C5 Mo2 Si3 (space group R3m, No. 160), +1% biaxial strain in the (0001) plane; SOGGA; density of states within about 0.2 eV of the Fermi energy 0.351 states/eV per atom; strain energy 3.059 meV/atom; mean biaxial stress (tension positive) 4.307 GPa
ScV2B6 (space group P6/mmm); HSE; calculated electronic band gap 0.00 eV